Calculated properties

formula	space group	system	functional	result	lab value
Cu₂Ba	P6/mmm	spin-orbit: if heavy	r2SCAN	phonon-limited resistivity at 300 K along the most conductive direction (r2SCAN, with any spin-orbit correction) 15.08 micro-ohm cm; r2SCAN electrical resistivity anisotropy ratio (max/min, including any SOC correction) 1.37; ρ_ph(77 K) from Ziman's formula (r2SCAN, with any SOC correction) 3.38 micro-ohm cm; r2SCAN phonon-limited temperature coefficient of resistivity α at 300 K with any correction for spin-orbit coupling 0.345 % per K; τ_Drude (300 K, r2SCAN, SOC-corrected where applicable) 17.3 fs; plasma frequency (r2SCAN, with any SOC correction) 4.13 eV	-
Ti₂YLaO₅S₂	P4/nmm	-	r2SCAN	static dielectric constant ε_0 63.9	-
Lu2Si2O7	C2/m	-	r2SCAN, Reuss's bound at 300 K	Reuss bulk modulus K_R at 300 K (r2SCAN) 154.7 GPa	-
Bi₁₁La₁₃O₂₄Se₁₂	Amm2	-	HSE06	formation enthalpy -2.20 eV atom⁻¹	-
Sn₂Cu₃Pd₃	P-6m2	-	r2SCAN, Reuss's bound at 300 K	Reuss bulk modulus K_R at 300 K (r2SCAN) 129.4 GPa	-
CaFe2O4-type Gd₂BaO₄	-	-	HSE06	calculated smallest direct gap 4.68 eV	-
rock-salt PbTe	Fm-3m	no spin	r2SCAN+rVV10	G-modulus 27.5 GPa; Young's modulus 68.4 GPa	PbTe (Fm-3m): Young's modulus 54.1 GPa (300 K, from measured sound speeds, ultrasonic pulse-echo); PbTe (cubic, Fm-3m): shear modulus 22 GPa (polycrystal, 293 K, isotropic average from single-crystal data)
ordered In₀.₂₅Ga₀.₇₅	Cmcm	-	r2SCAN+rVV10	calculated electronic band gap 0.00 eV	-
Ga₃Y₂LuO₉	P6₃cm	temperature: 300	Boltzmann equation in r2SCAN	orientationally averaged κ_lat at 300 K from r2SCAN 12.1 W/(m K); minimum principal component of κ_ph(300 K) from the BTE at the r²SCAN level 10.63 W/(m K); ratio of maximum to minimum directional lattice thermal conductivity at 300 K from the Boltzmann transport equation with the r2SCAN functional 1.43; r2SCAN Boltzmann-equation mean phonon linewidth relative to frequency at 300 K 2.47 %; relative coherence contribution to the lattice thermal conductivity at 300 K (BTE, r2SCAN) 4.99 %	-
ScAgSe₂	P-3m1	carriers: holes	full matrix elements in PBEsol, on HSE06's bands	μ_p (full-matrix-element calculation) 130 cm²/(V s)	-
M′-type samarium orthotantalate	-	-	r2SCAN	formation enthalpy -3.54 eV atom⁻¹	-
KNaGa2Sb8	Pmn21	temperature: 600, bands: hse06, carriers: electrons, doping: 19	perturbation theory (r2SCAN)	high-frequency dielectric constant used as input to AMSET 13.1	-
Sn₁₉Zn₄Sr₃Ba	R3m	temperature: 300	r2SCAN+rVV10	phonon thermal conductivity κ_ph in the direction where it is highest, from the Boltzmann equation with r2SCAN at 300 K 0.35 W/(m K); average lattice thermal conductivity κ_L at 300 K without isotope scattering (Boltzmann transport equation, r2SCAN) 0.34 W/(m K); four-phonon scattering rate of heat-carrying phonons normalized to their total rate at 300 K (Boltzmann equation, r2SCAN functional) 31.0 %; Λ_50 at 300 K (phonon BTE, r2SCAN) 4.4 nm; lattice contribution to the thermal conductivity along a at 300 K (Boltzmann transport, r2SCAN functional) 0.33 W/(m K); phonon thermal conductivity along b at 300 K from r²SCAN Boltzmann transport calculations 0.33 W/(m K)	-
AlY₃N₂	P6₃/mmc	-	r2SCAN	density 4.84 g/cm^3; formation energy with respect to competing phases 121 meV/atom; cohesive energy 5.61 eV atom⁻¹; density of states at the Fermi energy 0.34 per eV per atom	-
ScVB₂O₆	R-3	-	r2SCAN	density 3.74 g/cm^3; formation energy with respect to competing phases 11 meV/atom; cohesive energy 6.76 eV atom⁻¹	-
Al₂Sr₄NaB₈O₁₈Cl₃	P4₂nm	-	r2SCAN	net magnetic moment μ 0.00 μ_B/atom	-